1. YbAc2Mg (Fm-3m): r2SCAN mean Bader charge on ytterbium atoms -0.22 e, mean Bader charge on actinium atoms 0.39 e, mean Bader charge on magnesium atoms -0.56 e